crystal & case & method & remark & theoretical doping-induced change in the separation of the host-like conduction and valence band edges [eV] \\
\hline
GaN:Hf (P63mc, [Hf] = 1.2×10²¹ cm⁻³, 2.78% of Ga sites) & periodic neutral impurities, r2SCAN lattice of the undoped host, spin-orbit coupling neglected & LAK on r2SCAN geometries & the same calculation in HSE06 missed its lab check & 0.050 \\